Simulation summary

crystal & case & functional & remark & result \\
\hline
SiMe4 adsorbed on fluorinated rutile TiO2(110), with 5.2 terminal F and 5.2 bridging F per nm² & not dissociated, surface concentration 0.87E14 cm-2 & r2SCAN+rVV10 & the surface is metastable, as it has a lower form & surface preparation energy (distortion to the adsorption geometry) 0.00 eV; energy cost of distorting the adsorbate from its free geometry to its adsorbed geometry 0.00 eV; interaction energy of the deformed adsorbate and surface -0.36 eV; adsorption energy contribution from nonlocal vdW correlation -0.28 eV \\
BCl3/SrO-terminated tetragonal SrTiO3(001) (clean) & not dissociated, surface concentration 0.83E14 cm-2 & r2SCAN+rVV10 & the real surface's reconstruction is left out & surface preparation energy (distortion to the adsorption geometry) 1.03 eV; energy cost of distorting the adsorbate from its free geometry to its adsorbed geometry 2.85 eV; interaction energy of the deformed adsorbate and surface -8.07 eV; adsorption energy contribution from nonlocal vdW correlation -0.31 eV; ΔZPE_ads 0.02 eV; ω_max of the adsorbate (harmonic) 1248 cm^-1 \\
ClF3 on chlorinated monoclinic HfO2(-111) with 2.3 terminal and 6.9 bridging Cl per nm² & not dissociated, surface concentration 0.76E14 cm-2 & r2SCAN+rVV10 & partly dissociated, with a bond stretched by over 18%; at best metastable, as a reacted form is lower in r2SCAN+rVV10 & surface preparation energy (distortion to the adsorption geometry) 1.07 eV; energy cost of distorting the adsorbate from its free geometry to its adsorbed geometry 0.88 eV; interaction energy of the deformed adsorbate and surface -2.66 eV; adsorption energy contribution from nonlocal vdW correlation -0.27 eV; ΔZPE_ads 0.03 eV; ω_max of the adsorbate (harmonic) 686 cm^-1 \\
SiCl2 adsorbed on bare monoclinic ZrO2(-111) & coverage 0.75 per nm², intact & r2SCAN+rVV10 & - & surface preparation energy (distortion to the adsorption geometry) 1.34 eV; energy cost of distorting the adsorbate from its free geometry to its adsorbed geometry 0.90 eV; interaction energy of the deformed adsorbate and surface -5.31 eV; adsorption energy contribution from nonlocal vdW correlation -0.38 eV; ΔZPE_ads 0.05 eV; ω_max of the adsorbate (harmonic) 855 cm^-1 \\